At the r²SCAN+rVV10 level, C5H5BF4KNO (Pbcm) shows an electron band mass of 20.00 m₀.

According to r2SCAN meta-GGA, NaCaYCdF8 (I-4m2) has an electron band mass of 0.64 m₀.

At the r2SCAN meta-GGA level, Ag2TiF7 (C2/c) shows an electron band mass of 31.00 m₀.

According to r2SCAN meta-GGA, Na5Dy4Si4O16F (I-4) has an electron band mass of 0.51 m₀.

According to r²SCAN+rVV10, MgGe2Te3 (Immm) has an electron band mass of 0.21 m₀.

According to r²SCAN+rVV10, Ag(O2)2F (C2/m) has an electron band mass of 1.60 m₀.

According to r2SCAN meta-GGA, Bi2CuO4 (I4/mmm) has an electron band mass of 0.80 m₀.

According to HSE06 + SOC, Bi3SbTe6 (R-3m) has an electron band mass of 0.18 m₀.

At the r2SCAN meta-GGA level, Er3SiO4(SeO3)2F (Pnna) shows an electron band mass of 3.10 m₀.

At the r2SCAN meta-GGA level, CuCoS2 (R-3m) shows an electron band mass of 0.52 m₀.

At the r2SCAN meta-GGA level, Sc2Cr4Ga3N3 (C2/c) shows an electron band mass of 1.40 m₀.

According to r²SCAN+rVV10, C9H12N2O7S (P-1) has an electron band mass of 41.00 m₀.

According to r2SCAN meta-GGA, Cu2InAlSe2S2 (P1) has an electron band mass of 0.17 m₀.

According to r2SCAN meta-GGA, SrBiO3 (C2/m) has an electron band mass of 0.35 m₀.

At the r²SCAN+U level, Cr3V(PO4)6 (P1) shows an electron band mass of 7.60 m₀.

At the r²SCAN+rVV10 level, BaAg2ZrS4 (I222) shows an electron band mass of 0.79 m₀.

According to r²SCAN+U, FeV2(PO4)3 (P-1) has an electron band mass of 15.00 m₀.

According to r2SCAN meta-GGA, Ba3UN4 (Fmm2) has an electron band mass of 4.80 m₀.

At the r2SCAN meta-GGA level, PdGeSbO6 (C2/c) shows an electron band mass of 1.10 m₀.

At the r²SCAN+rVV10 level, C9H19B10N (P-1) shows an electron band mass of 10.00 m₀.

According to r²SCAN+rVV10, RbTl2BiBr6 (R3) has an electron band mass of 2.00 m₀.

According to r²SCAN+rVV10, MgSb4Se7 (C2/m) has an electron band mass of 0.18 m₀.

At the r2SCAN meta-GGA level, Hf2CoRhAs2 (Pm) shows an electron band mass of 2.20 m₀.

According to r²SCAN+rVV10, C7H5BrN2S (P-1) has an electron band mass of 5.80 m₀.